Relaxed structures from a DFT study of the reaction C5H14NSi* → CH2* + C4H12NSi* at a full inhibitor layer of (dimethylamino)trimethylsilane (bound by SiMe3(NMe2) → SiC5H14N* + ½ H2; 2.2 per nm²) on bare Ru(10-10)

They can include metastable forms and reference structures, such as a clean host or a free molecule. Learned potentials proposed many of the starting structures, and made any amorphous part.

A slab (C10H28N2Ru64Si2, net moment 0.4 μB), relaxed in r2SCAN+rVV10 with the first 32 atoms held:
106
Lattice="10.788 0 0 -5.394 8.5036 0 0 0 30" pbc="T T F"
Ru 0 1.063 6
Ru 2.697 1.063 6
Ru 5.394 1.063 6
Ru 8.091 1.063 6
Ru -2.697 5.315 6
Ru 0 5.315 6
Ru 2.697 5.315 6
Ru 5.394 5.315 6
Ru -1.349 3.189 6.779
Ru 1.349 3.189 6.779
Ru 4.046 3.189 6.779
Ru 6.743 3.189 6.779
Ru -4.045 7.441 6.779
Ru -1.348 7.441 6.779
Ru 1.349 7.441 6.779
Ru 4.046 7.441 6.779
Ru 1.349 1.063 8.336
Ru 4.045 1.063 8.336
Ru 6.743 1.063 8.336
Ru 9.44 1.063 8.336
Ru -1.349 5.315 8.336
Ru 1.349 5.315 8.336
Ru 4.046 5.315 8.336
Ru 6.743 5.315 8.336
Ru 0 3.189 9.114
Ru 2.697 3.189 9.114
Ru 5.394 3.189 9.114
Ru 8.091 3.189 9.114
Ru -2.697 7.441 9.114
Ru 0 7.441 9.114
Ru 2.697 7.441 9.114
Ru 5.394 7.441 9.114
Ru -0.002 1.056 10.703
Ru 2.698 1.069 10.704
Ru 5.391 1.068 10.708
Ru 8.089 1.061 10.702
Ru -2.7 5.321 10.706
Ru -0.006 5.314 10.707
Ru 2.697 5.305 10.703
Ru 5.391 5.316 10.7
Ru 1.346 3.195 11.449
Ru 4.025 7.432 11.444
Ru -1.349 3.189 11.485
Ru 4.057 3.194 11.461
Ru 6.736 3.188 11.473
Ru -4.063 7.441 11.486
Ru -1.347 7.445 11.484
Ru 1.345 7.433 11.487
Ru 9.453 1.046 12.993
Ru 1.359 1.102 12.985
Ru 4.037 1.089 12.996
Ru 6.75 1.063 12.995
Ru -1.352 5.326 13.015
Ru 1.356 5.287 13.01
Ru 4.065 5.302 13.004
Ru 6.743 5.298 13.004
Ru -0.018 3.19 13.692
Ru 8.119 3.18 13.684
Ru 0.004 7.442 13.696
Ru 2.686 7.432 13.704
Ru 5.441 7.444 13.725
Ru -2.735 7.453 13.693
Ru 2.701 3.216 13.79
Ru 5.423 3.16 13.768
C -4.423 7.81 15.625
H 2.922 8.273 15.583
H 1.554 0.237 15.686
H 5.159 0.186 15.704
C 2.646 2.901 15.873
N 5.606 3.135 16.003
H 7.725 3.127 15.988
H 6.405 5.078 15.996
H 3.156 6.505 15.977
H -3.799 6.987 16.005
H 6.968 1.512 16.075
H 1.799 2.253 16.124
H 4.658 5.013 16.226
H -0.706 1.974 16.267
H 2.406 3.892 16.287
C 6.887 2.541 16.417
C 3.234 7.529 16.361
C 5.6 4.533 16.488
H -1.753 8.323 16.527
C 4.549 0.421 16.59
Si 4.167 2.253 16.688
Si 4.966 8.073 16.864
C -0.575 1.41 17.201
H 2.489 7.648 17.155
H 5.103 0.106 17.48
H 7.011 2.585 17.509
H 5.746 4.571 17.573
H 0.309 1.803 17.71
H 9.348 1.611 17.84
H -3.441 7.922 18.235
N 5.379 7.198 18.304
C 4.099 2.633 18.531
H 3.78 3.656 18.738
H 3.524 6.292 18.677
C -4.134 7.457 18.939
H 3.36 1.964 18.984
H 5.048 2.457 19.046
C 4.428 6.592 19.207
H -3.673 6.524 19.291
H 4.858 5.691 19.664
H -4.229 8.126 19.809
H 4.134 7.262 20.032

A slab (C10H28N2Ru64Si2, net moment 0.4 μB), relaxed in r2SCAN+rVV10 with the first 32 atoms held:
106
Lattice="10.788 0 0 -5.394 8.5036 0 0 0 30" pbc="T T F"
Ru 0 1.063 6
Ru 2.697 1.063 6
Ru 5.394 1.063 6
Ru 8.091 1.063 6
Ru -2.697 5.315 6
Ru 0 5.315 6
Ru 2.697 5.315 6
Ru 5.394 5.315 6
Ru -1.349 3.189 6.779
Ru 1.349 3.189 6.779
Ru 4.046 3.189 6.779
Ru 6.743 3.189 6.779
Ru -4.045 7.441 6.779
Ru -1.348 7.441 6.779
Ru 1.349 7.441 6.779
Ru 4.046 7.441 6.779
Ru 1.349 1.063 8.336
Ru 4.045 1.063 8.336
Ru 6.743 1.063 8.336
Ru 9.44 1.063 8.336
Ru -1.349 5.315 8.336
Ru 1.349 5.315 8.336
Ru 4.046 5.315 8.336
Ru 6.743 5.315 8.336
Ru 0 3.189 9.114
Ru 2.697 3.189 9.114
Ru 5.394 3.189 9.114
Ru 8.091 3.189 9.114
Ru -2.697 7.441 9.114
Ru 0 7.441 9.114
Ru 2.697 7.441 9.114
Ru 5.394 7.441 9.114
Ru -0.002 1.056 10.703
Ru 2.698 1.068 10.704
Ru 5.391 1.068 10.708
Ru 8.089 1.061 10.702
Ru -2.7 5.32 10.706
Ru -0.006 5.315 10.708
Ru 2.697 5.305 10.703
Ru 5.391 5.316 10.701
Ru 4.025 7.432 11.443
Ru -1.35 3.189 11.485
Ru 1.346 3.194 11.45
Ru 4.056 3.193 11.462
Ru 6.737 3.188 11.473
Ru -4.064 7.441 11.485
Ru -1.347 7.445 11.484
Ru 1.344 7.433 11.487
Ru 9.453 1.045 12.994
Ru 1.357 1.102 12.984
Ru 4.037 1.088 12.996
Ru 6.75 1.063 12.995
Ru -1.353 5.327 13.014
Ru 1.355 5.289 13.01
Ru 4.065 5.303 13.004
Ru 6.742 5.297 13.003
Ru -0.018 3.19 13.692
Ru 8.119 3.18 13.684
Ru 0.004 7.443 13.697
Ru 2.686 7.431 13.704
Ru 5.441 7.444 13.725
Ru -2.737 7.453 13.694
Ru 2.702 3.217 13.789
Ru 5.423 3.161 13.768
C -4.415 7.8 15.622
H 2.92 8.263 15.592
H 1.568 0.224 15.688
H 5.178 0.178 15.708
C 2.648 2.881 15.869
N 5.608 3.128 16.003
H 7.727 3.123 15.994
H 6.407 5.071 16.004
H 3.165 6.497 15.981
H -3.798 6.972 16.003
H 6.973 1.507 16.061
H 1.807 2.222 16.112
H 4.66 5.005 16.233
H -0.693 1.968 16.25
H 2.396 3.866 16.291
C 6.889 2.532 16.415
C 3.242 7.52 16.367
C 5.601 4.524 16.493
H -1.739 8.309 16.52
C 4.561 0.41 16.59
Si 4.172 2.242 16.687
Si 4.974 8.071 16.862
C -0.568 1.41 17.188
H 2.502 7.634 17.166
H 5.109 0.095 17.483
H 7.01 2.563 17.507
H 5.747 4.558 17.578
H 0.313 1.806 17.7
H 9.351 1.613 17.821
H -3.44 7.972 18.24
N 5.394 7.209 18.308
C 4.098 2.622 18.53
H 3.77 3.641 18.735
H 3.551 6.28 18.677
C -4.127 7.499 18.946
H 3.366 1.945 18.982
H 5.049 2.456 19.045
C 4.453 6.586 19.208
H -3.649 6.578 19.307
H 4.893 5.685 19.657
H -4.238 8.173 19.81
H 4.155 7.246 20.039
